Calculated properties

amorphous InGaZnO4 with a low mass density of 4.75 g cm⁻³, O atom (bonded to 2 In and 2 Zn; 2.76 Å from the defect) at an O vacancy holding two H (charge 0; as two H on metals; the missing O was bonded to 1 In and 3 Zn; nearest metals Zn at 1.9 Å, In at 2.0 Å, Zn at 2.1 Å, Zn at 2.9 Å and Zn at 3.1 Å) / LAK on r²SCAN geometries (remark: such values missed their lab check; a learned potential made the glass) / ¹⁷O C_Q: 2.23 MHz